CoPdTe₆ (space group P1̄) / DFT (r2SCAN) / size of the Pd NMR quadrupolar coupling CQ: 20.8 MHz / highest nuclear quadrupole resonance frequency of palladium: 6.21 MHz
K₃BiOs₂O₉ (space group P3̄m1) / DFT (r2SCAN) / size of the Os NMR quadrupolar coupling CQ: 73.1 MHz / highest nuclear quadrupole resonance frequency of osmium: 36.5 MHz
HgC₂NH₈Br₃ (space group P2₁/m) / r2SCAN+rVV10 / size of the Hg NMR quadrupolar coupling CQ: 334 MHz / highest nuclear quadrupole resonance frequency of mercury: 187 MHz
Gd₃OsAl₃Ge₂ (space group P6̄2m) / DFT (r2SCAN) / size of the Os NMR quadrupolar coupling CQ: 175 MHz / highest nuclear quadrupole resonance frequency of osmium: 87.5 MHz
Ca₂Mg₃Au₂ (space group C2/m) / DFT (r2SCAN) / size of the Au NMR quadrupolar coupling CQ: 128 MHz / highest nuclear quadrupole resonance frequency of gold: 67.2 MHz
LaAuGa (space group Pnma) / DFT (r2SCAN) / size of the Au NMR quadrupolar coupling CQ: 313 MHz / highest nuclear quadrupole resonance frequency of gold: 158 MHz
VCrPd₄ (space group P4/mmm) / DFT (r2SCAN) / size of the Cr NMR quadrupolar coupling CQ: 1.00 MHz / highest nuclear quadrupole resonance frequency of chromium: 0.502 MHz
Ba₂MgGa (space group Cmcm) / DFT (r2SCAN) / size of the Mg NMR quadrupolar coupling CQ: 8.40 MHz / highest nuclear quadrupole resonance frequency of magnesium: 2.37 MHz / Ga-site Vzz: 1.67 ×10²¹ V/m² / asymmetry parameter of the electric field gradient at Ga: 0.05 / size of the Ga NMR quadrupolar coupling CQ: 6.89 MHz / highest nuclear quadrupole resonance frequency of gallium: 3.44 MHz
TlAgHgCl5 (space group C2/c) / r2SCAN+rVV10 / size of the Hg NMR quadrupolar coupling CQ: 210 MHz / highest nuclear quadrupole resonance frequency of mercury: 105 MHz
La₂Pd₃AuZn₄ (space group P4̄m2) / DFT (r2SCAN) / size of the Au NMR quadrupolar coupling CQ: 93.1 MHz / highest nuclear quadrupole resonance frequency of gold: 46.6 MHz
AuIrS₂ (space group P6₃/mmc) / DFT (r2SCAN) / size of the Ir NMR quadrupolar coupling CQ: 278 MHz / highest nuclear quadrupole resonance frequency of iridium: 139 MHz
CuIrF₆ (space group C2/c) / r2SCAN+U / size of the Ir NMR quadrupolar coupling CQ: 670 MHz / highest nuclear quadrupole resonance frequency of iridium: 335 MHz
Ag₂HgGeTe₂S₂ (space group Fmm2) / r2SCAN+rVV10 / size of the Ge NMR quadrupolar coupling CQ: 7.27 MHz
mercury(II) hydroxide nitrate (space group P2₁/c) / r2SCAN+rVV10 / size of the N NMR quadrupolar coupling CQ: 0.153 MHz / highest nuclear quadrupole resonance frequency of nitrogen: 0.126 MHz
RbHg₂UCl₆ (space group P3̄m1) / r2SCAN+rVV10 / size of the Hg NMR quadrupolar coupling CQ: 20.3 MHz / highest nuclear quadrupole resonance frequency of mercury: 10.1 MHz
V₂Pd₅Au (space group Pbam) / DFT (r2SCAN) / size of the Au NMR quadrupolar coupling CQ: 155 MHz / highest nuclear quadrupole resonance frequency of gold: 77.6 MHz
Mg₄Ir₂Au (space group I4/mmm) / DFT (r2SCAN) / size of the Ir NMR quadrupolar coupling CQ: 581 MHz / highest nuclear quadrupole resonance frequency of iridium: 291 MHz / Au-site Vzz: 40.7 ×10²¹ V/m² / asymmetry parameter of the electric field gradient at Au: 0.00 / size of the Au NMR quadrupolar coupling CQ: 539 MHz / highest nuclear quadrupole resonance frequency of gold: 269 MHz
Ca₂Ni₃IrGe₄ (space group P4̄m2) / DFT (r2SCAN) / size of the Ir NMR quadrupolar coupling CQ: 11.5 MHz / highest nuclear quadrupole resonance frequency of iridium: 5.73 MHz
ScIrB₄ (space group Pbam) / DFT (r2SCAN) / size of the Ir NMR quadrupolar coupling CQ: 72.6 MHz / highest nuclear quadrupole resonance frequency of iridium: 38.2 MHz
LaHfPt (space group P4/nmm) / DFT (r2SCAN) / size of the Hf NMR quadrupolar coupling CQ: 1138 MHz / highest nuclear quadrupole resonance frequency of hafnium: 244 MHz / Pt-site Vzz: 3.80 ×10²¹ V/m² / asymmetry parameter of the electric field gradient at Pt: 0.00
Sr₃Ca₂Ga₂ (space group C2/m) / DFT (r2SCAN) / size of the Ga NMR quadrupolar coupling CQ: 28.7 MHz / highest nuclear quadrupole resonance frequency of gallium: 15.6 MHz
MgPt₅Au₂ (space group I4/mmm) / DFT (r2SCAN) / size of the Au NMR quadrupolar coupling CQ: 5.50 MHz / highest nuclear quadrupole resonance frequency of gold: 2.75 MHz
La₂Ir₂In (space group P4/mbm) / DFT (r2SCAN) / size of the Ir NMR quadrupolar coupling CQ: 374 MHz / highest nuclear quadrupole resonance frequency of iridium: 195 MHz
FeRhIr₂ (space group I4/mmm) / DFT (r2SCAN) / size of the Ir NMR quadrupolar coupling CQ: 81.6 MHz / highest nuclear quadrupole resonance frequency of iridium: 40.8 MHz
Ca₃OsN₃ (space group P6₃/m) / DFT (r2SCAN) / size of the Os NMR quadrupolar coupling CQ: 700 MHz / highest nuclear quadrupole resonance frequency of osmium: 350 MHz
NiPd4Au3 (space group I4/mmm) / DFT (r2SCAN) / size of the Pd NMR quadrupolar coupling CQ: 37.3 MHz / highest nuclear quadrupole resonance frequency of palladium: 10.6 MHz
CaAu₃In₂ (space group P6/mmm) / DFT (r2SCAN) / size of the Au NMR quadrupolar coupling CQ: 78.7 MHz / highest nuclear quadrupole resonance frequency of gold: 42.0 MHz
calcium nickel nitride (space group P4₂/mmc) / DFT (r2SCAN) / size of the Ni NMR quadrupolar coupling CQ: 10.2 MHz / highest nuclear quadrupole resonance frequency of nickel: 5.10 MHz / N-site Vzz: -1.58 ×10²¹ V/m² / asymmetry parameter of the electric field gradient at N: 0.58 / size of the N NMR quadrupolar coupling CQ: 0.781 MHz / highest nuclear quadrupole resonance frequency of nitrogen: 0.699 MHz
Sc₄Ru₃Ir (space group I4/mmm) / DFT (r2SCAN) / size of the Ir NMR quadrupolar coupling CQ: 38.5 MHz / highest nuclear quadrupole resonance frequency of iridium: 19.2 MHz
La₂Pt₃AuGa₄ (space group P4̄m2) / DFT (r2SCAN) / size of the Au NMR quadrupolar coupling CQ: 90.2 MHz / highest nuclear quadrupole resonance frequency of gold: 45.1 MHz
MgPdIr₂O₆ (space group Cmmm) / DFT (r2SCAN) / size of the Ir NMR quadrupolar coupling CQ: 220 MHz / highest nuclear quadrupole resonance frequency of iridium: 124 MHz
TlAg₂AuF₈ (space group P1̄) / DFT (r2SCAN) / size of the Au NMR quadrupolar coupling CQ: 154 MHz / highest nuclear quadrupole resonance frequency of gold: 78.0 MHz